Calculated properties

Calculations on a neutral F vacancy (7-fold site) in Ba4CaF10 [I4/m] (30-atom cell) with DD-r2SCANH yield a computed widest gap near the Fermi level of 7.782 eV, a computed gap between filled and empty levels of 2.972 eV, a net spin moment of the cell of 1 μB and a largest spin moment on one atom of 0.030 μB. With r2SCAN+D3(BJ)-ATM, we obtain for Tl at the Al position in RuAl₂ [Fddd] (25% Tl) a computed gap between filled and empty levels of 0.000 eV. Calculations on Sn at the In position (10-fold site) in RhIn₅ [I4/mcm] (1 in 20) with DFT-r2SCAN (remark: doubtful) yield a density of states within about 0.4 eV of the Fermi level of 0.375 states/eV per atom. Calculations on a (100)-oriented surface of K₂NaNbSe₄ [I-42m] (15.9 Å film) with HISS (remark: doubtful: the cells may differ in a second way, such as a distortion that only some of them made, so their differences needn't come from the stated change) yield an ionization energy of 6.50 eV. With r2SCAN+D3(BJ), we obtain for I substituting for Se (site 2 of 2) in Y8GaSe4S3 [R-3m] (6.25% I) a density of states within about 0.4 eV of the Fermi level of 0.374 states/eV per atom. Calculations on CaGa₂Al [Pnma] with BEEF-vdW (remark: doubtful: it includes the strain energy of another functional's geometry) yield a formation energy of -0.36 eV per atom. With vdW-DF-cx, we obtain for a (11-20)-oriented surface of Hf₃ZrC₂N₂ [R3m] (6.5 Å film) (remark: doubtful: it includes the strain energy of another functional's geometry) a surface energy of 3.65 J/m². With DFT-r2SCAN, we obtain for Li at the Mg position (4-fold site) in magnesium germanide [P31m] (1 in 18) a lattice constant a of 7.077 Å, a lattice constant c of 4.081 Å, a mean distance from the doped site to its 4 nearest neighbours of 2.692 Å and a change in volume per atom of -1.013 %. With DFT-HSE06, we obtain for Bi at the Te position in BaH₂TeO₂F₄ [Pmn2₁] (1 in 4) a lattice constant a of 8.384 Å, a lattice constant b of 7.082 Å, a lattice constant c of 4.754 Å, a mean distance from the doped site to its 5 nearest neighbours of 2.159 Å and a change in volume per atom of 0.473 %. Calculations on a neutral Cd-site vacancy (site 7 of 7) in Cd₇HgS₇Se [R3m] (48-atom cell, from the pure elements) with r2SCAN+D4 (remark: doubtful: it includes the strain energy of another functional's geometry) yield a formation energy of 4.62 eV. With DFT-r2SCAN, we obtain for a (110)-oriented surface of V₂CrCo [P4/mmm] (4.1 Å film) (remark: doubtful) a mean distance to the nearest neighbour of 2.392 Å, a distance between the film's outermost nuclei of 2.196 Å and a shortest distance between two atoms of 2.367 Å. Calculations on a neutral Zn-on-Au antisite (15-fold site) in CaAu6Zn6 [P6/mmm] (39-atom cell) with DFT-r2SCAN yield a mean outward shift of the defect site's first shell of neighbours of -0.039 Å and a largest shift of a host atom of 0.283 Å.